Computed values

A neutral Al-site vacancy in Mn2AlSi in P4/mmm (32-atom supercell) was studied in r²SCAN, where its mean outward shift of the defect site's first shell of neighbours equals -0.022 Å and its largest shift of a host atom equals 0.169 Å.
A neutral vanadium-on-W antisite defect in Ta2V3W in R-3m (24-atom supercell) was studied in r²SCAN, where its mean outward shift of the defect site's first shell of neighbours equals -0.026 Å and its largest shift of a host atom equals 0.026 Å.
A neutral Mg-on-Au antisite defect (site 1 of 2) in Mg2Sc2Au2AgZn in P-4m2 (32-atom supercell) was studied in r²SCAN, where its mean outward shift of the defect site's first shell of neighbours equals 0.093 Å and its largest shift of a host atom equals 0.111 Å.
A neutral Se-site vacancy (next to 3 Ag, 2 As and 1 Sn) in Ag2SnAsSe4 in P1 (32-atom supercell) was studied in r²SCAN, where its mean outward shift of the defect site's first shell of neighbours equals -0.018 Å and its largest shift of a host atom equals 0.646 Å.
Within r²SCAN, a neutral Sn-on-Zn antisite defect in ordered Cd0.5Zn1.5SnO4 in R-3m (28-atom supercell) is found to have a mean outward shift of the defect site's first shell of neighbours of -0.043 Å and a largest shift of a host atom of 0.111 Å.
Within r²SCAN, a neutral Ti-on-Hf antisite (4-fold site) in Hf2Ti6C5 in Cm (26-atom cell) is found to have a mean outward shift of the defect site's first shell of neighbours of -0.049 Å and a largest shift of a host atom of 0.072 Å.
A neutral Sc-site vacancy in MgScPd4Ga2 in R-3m (32-atom supercell) was studied in r²SCAN, where its mean outward shift of the defect site's first shell of neighbours equals -0.096 Å and its largest shift of a host atom equals 0.101 Å.
A neutral P-on-As antisite defect (site 1 of 4) in Ga7P3As4 in Imm2 (28-atom supercell) was studied in r²SCAN, where its mean outward shift of the defect site's first shell of neighbours equals -0.058 Å and its largest shift of a host atom equals 0.059 Å.
A neutral O-site vacancy (site 1 of 7) in Na2Ti6O13 in C2/m (42-atom supercell) was studied in r²SCAN, where its mean outward shift of the defect site's first shell of neighbours equals 0.418 Å and its largest shift of a host atom equals 0.498 Å.
Within HSE, a neutral Se-on-Te antisite defect in ordered KLiSe0.5Te0.5 in P4mm (48-atom supercell) is found to have a mean outward shift of the defect site's first shell of neighbours of -0.104 Å and a largest shift of a host atom of 0.105 Å.
Within r²SCAN, a neutral Al vacancy (site 1 of 5) in InGa2Al5As8 in Cm (32-atom cell) is found to have a mean outward shift of the defect site's first shell of neighbours of -0.065 Å and a largest shift of a host atom of 0.188 Å.
A neutral Se-site vacancy (site 2 of 3) in Ta2PdSe6 in C2/m (27-atom supercell) was studied in r²SCAN+rVV10, where its mean outward shift of the defect site's first shell of neighbours equals -0.017 Å and its largest shift of a host atom equals 0.334 Å.